DFT results

r²SCAN+rVV10 predicts that a (105) slab of calcium yttrium oxide (CaY₂O₂) [No. 139] has a work function Φ of 3.04 eV.

GGA-PBEsol gives a (130) slab of β-WB a work function Φ of 4.93 eV.